DFT results

## H3KV in P6_3/mmc
r²SCAN results
calculated density: 2.12 g/cm³
energy above the lowest-energy combination of other phases: -54 meV per atom
cohesive energy: 2.85 eV atom⁻¹

## AlMoCl6 in C2/m
r2SCAN+rVV10 results
mean atomic volume: 22.5 Å³ per atom